Calculated properties

Within r2SCAN+U, SrCaMn2O6 (space group No. 65) is found to have a b-axis electron effective mass of 0.34 mₑ, an electron mass parallel to the a-axis of 0.44 mₑ and an electron m* (∥ c) of 0.69 mₑ. Within r2SCAN+rVV10, MoSeS3Cl (space group No. 2) is found to have a conduction-band effective mass at 8° from the a axis of 0.58 mₑ, a conduction-band effective mass at 18° to the b direction of 1.8 mₑ and an effective electron mass at 9° to the ab-plane normal of 5.7 mₑ. Rb6H5Cl (space group No. 12) was studied in r2SCAN+rVV10, where its effective electron mass at 6° to the ab-plane normal equals 0.80 mₑ, its conduction-band effective mass at 6° from the a axis equals 0.86 mₑ and its b-axis electron effective mass equals 0.93 mₑ. Cu2WTe4 (space group No. 121) was studied in r2SCAN+rVV10, where its m_e* in the ab plane equals 1.2 mₑ and its electron m* (∥ c) equals 0.99 mₑ. Np2H2Br3Cl (space group P3m1) was studied in r2SCAN+rVV10, where its m_e* in the ab plane equals 19 mₑ. Within DFT (r2SCAN), LaCe2GeN5 (space group No. 140) is found to have a m_e* in the ab plane of 10 mₑ and an electron m* (∥ c) of 16 mₑ. PbBeSiO4 (space group No. 8) was studied in DFT (r2SCAN), where its b-axis electron effective mass equals 0.89 mₑ, its effective electron mass at 5° to the ab-plane normal equals 1.5 mₑ and its conduction-band effective mass at 5° from the a axis equals 4.7 mₑ. Cs3TlO2 (space group No. 59) was studied in r2SCAN+rVV10, where its electron mass parallel to the a-axis equals 0.34 mₑ, its electron m* (∥ c) equals 1.8 mₑ and its b-axis electron effective mass equals 22 mₑ. Mn4OF8 (space group No. 9) was studied in r2SCAN+U, where its b-axis electron effective mass equals 3.3 mₑ and its electron effective mass along [101] equals 37 mₑ. Li4SnS4 (lithium orthothiostannate) (space group No. 62) was studied in DFT (r2SCAN), where its b-axis electron effective mass equals 0.44 mₑ, its electron mass parallel to the a-axis equals 3.0 mₑ and its electron m* (∥ c) equals 3.8 mₑ. U2H2Br3Cl (space group No. 156) was studied in r2SCAN+rVV10, where its m_e* in the ab plane equals 3.2 mₑ. Within DFT (r2SCAN), TcOF3 (space group No. 19) is found to have a b-axis electron effective mass of 0.32 mₑ, an electron m* (∥ c) of 8.9 mₑ and an electron mass parallel to the a-axis of 20 mₑ.